Calculated properties

We ran r2SCAN on C-type holmium oxide and found that its density is 8.61 g/cm³ and its energy above competing phases is -555 meV/atom. As measured, it has a density of 8.41 g/cm³.
We ran r2SCAN+rVV10 on a (11-20)-oriented surface of wurtzite boron phosphide and found that its surface energy is 1.9 J/m².
When iridium trioxide (R-3c, rhombohedral) is calculated with the Boltzmann equation for a metal (r2SCAN, scaled by Ziman's formula, with PBEsol's spin-orbit correction), the phonon-limited resistivity at 77 K by Ziman's formula in r2SCAN, with any correction for spin-orbit coupling is 2.92 μΩ cm.
We ran r2SCAN on a (11-2)-oriented surface of Sc2PtGe (P21/m, monoclinic) and found that its surface energy is 1.2 J/m².